r2SCAN+rVV10 gives ZrRh$_{3}$B (Pm$\bar{3}$m) a density ρ of 9.90 g/cc, an energy relative to the most stable decomposition products of 44 meV atom⁻¹, a cohesive energy per atom of 6.74 eV per atom and an electronic density of states at the Fermi level N(E$_{F}$) of 0.02 per eV per atom.